Computed values

substitutional F at the O site in a-InGaZnO with In:Ga:Zn = 1:3:6, Fermi level at the conduction band edge, reference states ½F2 and ½O2, oxygen site with original nearest neighbors Ga (1.83 Å) and Zn (1.94, 1.94, 2.40 Å); hybrid DFT (HSE06) (remark: a learned potential made the glass; not checked against measurements; one site in one model); formation energy in charge state +1: -0.55 eV
monoclinic hafnia (P21/c), defect pair of a substitutional carbon impurity at the oxygen site and a substitutional calcium impurity at the hafnium site, global-minimum configuration found for each charge state; DD-r²SCAN (remark: the supercell may bias an open shell's anisotropy; not checked against measurements); formation energy shift per percent of tensile biaxial (001) strain, q = -1, at E_F = E_V: -304 meV/%; first derivative of the defect formation energy with respect to tensile strain, [100] uniaxial stress, q = -1, Fermi level pinned at the top of the valence band: -164 meV/%
α-cristobalite SiO2(101) slab bearing 4.9 single silanols (≡Si-OH) per square nanometer of surface, band of the Si-O stretch of OH bonded to Si (mixed with the motion of the slab's own bonds; bend of OH bonded to Si; 2 modes per cell) at the reacting site before the step O-SiMe3* + GaMe3 → O-GaMe2* + SiMe4 (earlier: SiMe3(NMe2) binds at O-H and loses NMe2 as HNMe2), cell covering 1.6 square nanometres; r²SCAN+rVV10; mean length of the bonds involved in the stretch: 1.624 angstrom; bond-projected interatomic force constant in Cartesian coordinates: 27.3 eV/Å²; relative contribution of the named vibration to the band: 58 %
5-atom Nb cluster on TiN(111) terminated by a complete NH layer at the positions of the next N layer, lowest-energy structure lying parallel to the surface; r²SCAN+rVV10 (remark: an idealized termination; the flat form isn't level); minimum Nb–Nb distance within the cluster: 2.34 angstrom; nearest-neighbor distance to a surface N atom: 1.98 angstrom; net Bader charge of the cluster: 3.47 e; μ_spin(cluster), Hirshfeld: 0.6 μB; E_adh (vs. isolated cluster at its as-adsorbed geometry, positive if bound): 8.72 eV
tetragonal STO, substitutional copper impurity at the titanium site, overall spin moment 1 μB when the defect charge is 0, 2 μB when it is -1, metastable arrangement when it is 0; HISS (remark: may be a broken-symmetry spin state; the carrier changes its orbital on the way; depends on the cell's size; may include a distortion of the host itself; from an extrapolated curve; such barriers missed their lab check, and real ones can be far lower); classical e⁻ capture barrier (CCD curve crossing, q_initial = 0): 0.95 eV; E_b (Marcus), electron capture, q = 0: 1.20 eV; Marcus activation energy for hole capture by the defect in charge state -1: 0.06 eV
rhombohedral LAO, calcium interstitial, in the most stable geometry along its diffusion pathway; hybrid DFT (HSE06) (remark: rough, as the host's stress is far from linear; a rival form or path lies close; not checked against measurements); minimum principal component of the elastic dipole tensor, charge state +2, Fermi level at the valence band maximum (positive for expansion): 22.0 eV; intermediate principal component of the defect elastic dipole in charge state +2, Fermi energy at the valence-band maximum, positive for a defect that expands the host: 27.0 eV; largest elastic dipole eigenvalue at charge +2, Fermi energy at the valence-band maximum (positive if the lattice expands): 45.6 eV
Ru(0001)-(2×2) with 0.25 ML of O in hcp sites, surface Ru atom (bonded to H and 9 Ru; 1.2 Å below the adsorbate-free surface's top heavy atom; one of 2 alike) beside intact adsorbed Hf(NEtMe)4, θ = 0.57 nm⁻²; PBEsol ΔSCF on r²SCAN+rVV10 geometries (remark: its lab check passed, but had no case like this); Ru 3d5/2 BE (vs. E_F, one-point calibration to experiment): 279.60 eV; Ru 3d5/2 relative binding energy (substrate line set to zero): -0.40 eV
HZO (HfZrO4) (Pc), defect pair of a substitutional aluminum impurity at the hafnium site and a substitutional yttrium impurity at the zirconium site, polar orthorhombic phase, Hf and Zr in alternate (001) planes, charge -1, spin 1/2, about C1 symmetry, nucleus: O with 2 Hf at 2.02 to 2.22 Å and 1 Zr at 2.18 Å, 2.59 Å from the atom with the most spin; r²SCAN on HSE06 geometries (remark: this charge is never the stable one; in a test radical the isotropic part was over 25% off the all-electron value); isotropic hyperfine interaction with the oxygen-17 nucleus: -19.1 MHz; A_dip(¹⁷O) (A∥ = A_iso + 2A_dip): -15.2 MHz
amorphous indium silicon oxide (In:Si = 5:1 in atomic ratio) with interstitial hydrogen, simulation cell of 155 atoms, sample ID 1; DD-PBE0 (remark: a learned potential made the glass; the activation energy is too high, to judge by measurements on In-Ga-Zn oxides); percolation threshold energy for long-range hopping above the most stable site, charge state +1: 1.20 eV
α-aluminum oxide (R-3c), defect pair of a substitutional germanium impurity at the aluminum site and the oxygen vacancy, total spin moment of 0 μB in the -1 charge state and 1 μB in the -2 charge state; DD-r²SCAN (remark: a lower electronic state was found; such values missed their lab check); vertical emission energy for radiative electron capture at charge state -1: 0.36 eV; vertical electron photoionization energy of the defect in charge state -2: 4.21 eV; vertical PL energy, valence band hole captured by the defect at q = -2: 5.94 eV; vertical optical ionization energy, hole to the valence band, initial charge state -1: 9.79 eV
SiClF2/Ti5Si3(0001) with mixed Si/Ti termination; optB88-vdW//rev-vdW-DF2 (remark: the same calculation in rev-vdW-DF2 missed its lab check; the program warned about an electronic state); ΔE_form (ref. HF(g), SiH4(g), HCl(g), H2(g)): -5.42 eV
transition state of the gas-phase abstraction Rh(Me-amd)(CO)2 + NH2 → Rh(CH3NC(CH3)NCH2)(CO)2 + NH3, doublet path; Me-amd: N,N'-dimethylacetamidinate; ωB97X-D3(BJ); breaking C–H bond length: 1.21 angstrom; Mayer bond order of the scissile carbon–hydrogen bond: 0.70; length of the forming N–H bond: 1.62 angstrom; MBO of the forming N–H bond: 0.20
clean Ir(111), band of the antisymmetric deformation of CH3 bonded to Ir (mixed with the antisymmetric deformation of CH3 bonded to Pt; 2 modes per cell) at the reacting site after the step Pt(MeCp)Me3 → Pt(MeCp)Me2* + Me*, cell covering 1.0 square nanometres; r²SCAN+rVV10 (remark: other bonds also changed, which the equation doesn't show; the product may have lower forms); relative contribution of the named vibration to the band: 64 %
amorphous indium gallium zinc oxide with an atomic ratio of In:Ga:Zn = 1:4:1, O atom (bonded to 1 In and 2 Ga; 2.61 Å from the defect) at interstitial H (charge -1; as H on metal; nearest metals Zn at 1.7 Å, In at 1.8 Å, Ga at 2.8 Å, Ga at 2.9 Å and Ga at 3.4 Å); LAK on r²SCAN geometries (remark: such values missed their lab check; a learned potential made the glass; usually not the lowest form at this charge); C_Q (e²qQ/h) of ¹⁷O: 4.29 MHz
β-Ga2O3 (C2/m), N on O's site next to Zn on Ga's site, charge +2, spin 1, on the Ga site with 4 O at a mean 1.84 Å and the O site with 3 Ga at a mean 1.91 Å, about C1 symmetry, nucleus: O with 1 N at 1.27 Å and 1 Ga at 2.05 Å, 1.27 Å from the atom with the most spin; hybrid DFT (HSE06) (remark: the ground state is unsure); isotropic hyperfine interaction with the oxygen-17 nucleus: -21.6 MHz; A_dip(¹⁷O) (A∥ = A_iso + 2A_dip): 19.4 MHz; quadrupolar coupling constant χ of oxygen-17: -8.49 MHz; η_Q: 0.41; Voronoi spin population of the atom: 0.428 electrons; atomic s spin population ρ_s (PAW sphere): 0.007 electrons
amorphous InGaZnO4, O atom (bonded to 2 In and 1 Zn; 3.84 Å from the defect) at an O vacancy holding one H (charge -1; as H on metal; the missing O was bonded to 2 In and 1 Zn; nearest metals In at 1.8 Å, In at 1.9 Å, Zn at 2.2 Å, Ga at 2.8 Å and Ga at 3.0 Å); DFT (r2SCAN) (remark: not checked against measurements; a learned potential made the glass; the structure isn't a minimum in HSE06; it may ionize in a larger cell; metals trap two of the electrons, and in HSE06 such forms are almost never as stable as charge +1; without the cell's charged background, about 0.2 eV higher per unit of positive charge; with the core hole its sign may differ); O 1s XPS binding energy shift (initial-state approximation) referenced to the mean of all O sites in the defect-free film: -0.68 eV; O 1s binding energy shift without final-state effects, relative to the same atom in the absence of the defect: -0.06 eV
H3PO4 attack on a Si(OSiH3)(OH)2-OSiH3 cluster representing SiO2 with Si–O bond rupture in aqueous medium, 6 added explicit waters, c(etchant) = 1 mol/L, along the associative path; ωB97M-V/SMD//B3LYP-D4 (remark: this method missed its lab check); ΔE‡_elec(gas) contribution to ΔG‡ (25 °C): -39.4 kJ mol⁻¹; continuum solvation component of the Gibbs free energy barrier at 25 °C: 25.4 kJ mol⁻¹; zero-point energy contribution to the Gibbs free energy of activation at 25 °C: 19.6 kJ mol⁻¹; thermal enthalpy contribution to the Gibbs free energy of activation at 25 °C: -6.6 kJ mol⁻¹; ΔG‡ − ΔH‡ at 25 °C (entropic term, −TΔS‡): 72.7 kJ mol⁻¹
gaseous Y(C2H5)Cl2; ωB97X-D3(BJ); electric dipole magnitude: 3.00 D
•Si≡Si3 defect near the HfO2/Si(001) interface, 0.7 Å into the Si from interface 2, the lower (001) face of Si against HfO2, total charge 0, reaction: Si• + H2S → Si-SH + H; HISS (remark: one path at one site in one model; a route with other bond changes is lower; the released atom ends up bonded, not free; not checked against measurements); barrier height for the reverse reaction: 0.90 eV
AlH(CH3)Cl* → Al(CH3)Cl* + H* on Al/Ru-terminated RuAl(110); optB88-vdW//rev-vdW-DF2 (remark: this method puts whole depositions too far uphill); surface reaction energy ΔE, each adsorbate in its own cell: 0.05 eV
cubic zirconium mononitride (ZrN) (Fm-3m), substitutional germanium impurity at the nitrogen site; optB86b-vdW on r²SCAN geometries (remark: not checked against measurements); dissolution energy of Ge with bulk Ge and N2 as reference states: 6.05 eV
gaseous La(NHMe)3, name: tris(methylamido)lanthanum; CCSD(T)//ωB97X-D3(BJ) (remark: not checked against measurements); IE_v: 7.52 eV; adiabatic ionization energy (rearranged cation): 6.98 eV; adiabatic electron affinity: 0.25 eV; first VDE of the corresponding monoanion: 0.37 eV
Si2CN4 (Aea2), Pd on C's site; r²SCAN with HSE06 band edges (remark: less sure for a partly filled d or f shell; the host's gap may be too narrow); (+/0) donor level above the valence band: 1.42 eV; (+/0) donor level below the conduction band: 4.35 eV; (0/-) acceptor level above the valence band: 2.70 eV; (0/-) acceptor level below the conduction band: 3.07 eV; (-/2-) double acceptor level above the valence band: 3.55 eV; (-/2-) double acceptor level below the conduction band: 2.22 eV
amorphous In-Ga oxide (In:Ga = 1:5), O atom (bonded to 1 In and 3 Ga at 1.85 to 2.29 Å), defect-free, quenched sample 8; LAK on r²SCAN geometries (remark: such values missed their lab check; a learned potential made the glass; the sign means little, as η is near 1); C_Q (e²qQ/h) of ¹⁷O: -2.93 MHz
reactant complex of the gas-phase protolysis Mo((CH3)3CN)2(N(CH3)2)2 + CH3OH → Mo((CH3)3CN)2(N(CH3)2)(CH3O) + HN(CH3)2, 2S+1 = 1; PBE0-D3(BJ)//ωB97X-D3(BJ) (remark: not checked against measurements); relative enthalpy at 298 K (vs. separated reactants): -29.2 kJ mol⁻¹
tetragonal Ti2CN (I41/amd), substitutional zinc impurity at the titanium site, alloy with ordered site occupancies; PBEsol on r²SCAN geometries (remark: not checked against measurements); solution energy of Zn relative to bulk Zn and bulk Ti: 4.92 eV
amorphous oxide of In and Ga in the atomic ratio 2:1, In atom (bonded to 5 O; 2.29 Å from the defect) at an O vacancy (charge +2; the missing O was bonded to 4 In; nearest metals In at 2.2 Å, In at 2.3 Å, In at 2.3 Å, In at 2.5 Å and In at 3.6 Å); DFT (r2SCAN) (remark: such values missed their lab check, which had only other elements; a learned potential made the glass); indium-115 quadrupolar coupling C_Q: 107 MHz; asymmetry parameter η of the electric field gradient tensor: 0.71
Ta-terminated (0001) face of θ-TaN, ordered monolayer of the phosphonic acid C10H6F17O3P (R-PO(OH)2 → RPO3H* + ½ H2, R = 1H,1H,2H,2H-perfluorodecyl), 3.84 molecules per square nanometre, with 2 in the computational cell; BEEF-vdW on rev-vdW-DF2 geometries (remark: not checked against measurements; the uncoated surface has a lower, rebuilt form; a head's P has sunk onto the metal, so it's no plain phosphonate; a packing that reacted further is lower, so the layer may not last; a proton has passed between the heads, so the equation gives their average form); grafting energy per molecule from the vapour onto the ungrafted surface (favourable when negative): -3.56 eV
GaEt3 adsorbed on bare GaAs(110), not dissociated, surface concentration 0.74E14 cm-2; r²SCAN+rVV10 (remark: this method missed its lab check; at best metastable, as a reacted form is lower in r2SCAN+rVV10); adsorbate binding energy E_b (more negative = stronger binding): -1.30 eV
amorphous oxide of In and Zn in the atomic ratio 1:2, Zn atom (bonded to 4 O; 3.73 Å from the defect) at interstitial H (charge -1; as H on metal; nearest metals Zn at 1.7 Å, Zn at 1.7 Å, Zn at 2.6 Å, Zn at 2.7 Å and Zn at 2.9 Å); LAK on r²SCAN geometries (remark: such values missed their lab check; a learned potential made the glass; usually not the lowest form at this charge; includes a lasting rearrangement of the glass); electric quadrupole interaction constant C_Q(⁶⁷Zn): -13.6 MHz
nitrogen-vacancy–hydrogen complex near the interface of SiO2-capped polar GaN, 3.9 Å inside GaN from interface 1, SiO2/GaN on the (0001) Ga face; HISS (remark: one site in one model; a metastable level in HSE06; the same calculation in HSE06 missed its lab check); +1/0 trap level above the GaN valence band edge: 2.33 eV
B3-type AlN with cation-site occupancies of 8.33% Li and 8.33% Ta, zero pressure, one Al40Li4Ta4N48 SQS; DFT-PBEsol (remark: not checked against measurements); E − E_wz: 12.1 meV per formula unit